DFT results

r2SCAN+rVV10 predicts that CuScGeTe3 [Cmcm] (remark: has imaginary modes) has a softest phonon mode frequency (negative if unstable) of -37 cm^-1.
r2SCAN+U predicts that Ca6VO8 [I4/mmm] (remark: has imaginary modes) has a softest phonon mode frequency (negative if unstable) of -414 cm^-1, a max. phonon frequency of 602 cm^-1 and a highest Γ-point LO phonon wavenumber of 602 cm^-1.
r2SCAN+U gives CoAlF5 [C2/m] (remark: has imaginary modes) a softest phonon mode frequency (negative if unstable) of -51 cm^-1, a max. phonon frequency of 819 cm^-1 and a highest Γ-point LO phonon wavenumber of 819 cm^-1.
r2SCAN predicts that Y3NbO7 [P-1] (remark: has imaginary modes) has a softest phonon mode frequency (negative if unstable) of -24 cm^-1 and a max. phonon frequency of 868 cm^-1.
r2SCAN+rVV10 predicts that Y2AgAuS4 [P-6m2] (remark: has imaginary modes) has a softest phonon mode frequency (negative if unstable) of -14 cm^-1 and a max. phonon frequency of 409 cm^-1.
r2SCAN predicts that HfSnO4 [I41/a] (remark: has imaginary modes) has a softest phonon mode frequency (negative if unstable) of -64 cm^-1 and a max. phonon frequency of 761 cm^-1.
r2SCAN gives CuMg3O4 [Pm-3m] (remark: has imaginary modes) a softest phonon mode frequency (negative if unstable) of -375 cm^-1.
r2SCAN gives K3La(PO4)2 [P21/m] (remark: has imaginary modes) a softest phonon mode frequency (negative if unstable) of -52 cm^-1, a max. phonon frequency of 1123 cm^-1 and a highest Γ-point LO phonon wavenumber of 1123 cm^-1.
r2SCAN+rVV10 gives TlSnBr3 [R3c] (remark: has imaginary modes) a softest phonon mode frequency (negative if unstable) of -9 cm^-1 and a max. phonon frequency of 181 cm^-1.
r2SCAN gives tetragonal BaC2 [I4/mmm] (remark: has imaginary modes) a softest phonon mode frequency (negative if unstable) of -105 cm^-1 and a max. phonon frequency of 1895 cm^-1.
r2SCAN gives LiTaO3 [R3m] (remark: has imaginary modes) a softest phonon mode frequency (negative if unstable) of -141 cm^-1, a max. phonon frequency of 985 cm^-1 and a highest Γ-point LO phonon wavenumber of 902 cm^-1.
r2SCAN predicts that AgBiS2 [R-3m] (remark: has imaginary modes) has a softest phonon mode frequency (negative if unstable) of -47 cm^-1 and a max. phonon frequency of 253 cm^-1.